PBE+D3(BJ)+U gives Mg2CdZn3S3Se3 [No. 157] a hole effective mass (harmonic mean over directions) of 0.490 m_e and an E_mix (ref. MgZnSSe and CdZnSSe, both P3m1) of -1.619 meV per atom.
PBE predicts that a neutral Mo vacancy (site 1 of 2) in tungsten molybdenum carbide (WMo3C4) [No. 25] (32-atom cell) has a N(E) within ~0.4 eV of E_F of 0.321 states/eV per atom.
PBEsol gives InGaPAs [No. 6] a mean bond length at the In site for 4-fold coordination of 2.576 Å and a mean bond length at the Ga site for 4-fold coordination of 2.419 Å.
PBEsol predicts that TaSiCSn [No. 25] has a N(E) within ~0.4 eV of E_F of 0.481 states/eV per atom.
r2SCAN gives a neutral Si vacancy (site 10 of 11) in GeSi11 [P3m1] (36-atom cell, Si-rich) (remark: doubtful: it includes the strain energy of another functional's geometry) an E_f of 4.07 eV.
PBEsol predicts that the (11-20) surface of TiIn [P-6m2] (7.7 Å film) (remark: doubtful: it includes the strain energy of another functional's geometry) has a surface energy σ of 1.15 J m⁻².
r2SCAN predicts that a N atom occupying an O lattice site in lithium niobite (LiNbO2) [No. 194] (1 in 16) has a cell parameter a of 2.917 Å, a unit-cell edge length c of 10.38 Å, a mean dopant–neighbour distance over the 6 closest atoms of 2.097 Å and a volume change per atom of 0.744 %.
Experiment gives bulk Ga0.25Al0.75As (alloy, F-43m) a smallest direct gap of 2.42 eV (300 K, Schottky barrier photoresponse). r2SCAN predicts that the (010) face of gallium aluminum arsenide (GaAl3As4) [No. 8] (6.0 Å film) has a calculated lowest direct band-gap energy E_dir of 1.254 eV.
PBE gives the (100) CeAsS surface [No. 129] (3.9 Å film) a work function Φ of 4.24 eV.
PBEsol gives Li2TaNbO6 [C2/m] a volume per atom of 11.9 Å³/atom.
PBE gives the (100) face of tantalum tungsten oxide (TaWO4) [No. 65] (7.0 Å film) a work function Φ of 4.77 eV.
PW91 gives a sheet of InGa5S6 (remark: doubtful) an IP of 6.37 eV.